Simulation summary

* interstitial H at the interface between SiO₂ and Si₀.₇₅Ge₀.₂₅(001) strained to the Si lattice, site in a-SiO₂ at 2.0 Å from interface no. 2, bound to 1 O in the +1 state and to 1 H in the -1 state: r2SCAN (remark: one site in one model; a metastable level in HSE06; the defect moves or rebonds away from this site; its depth differs with its charge; the same calculation in HSE06 missed its lab check) transition level above valence band of Si0.75Ge0.25 (0/-1) 0.34 eV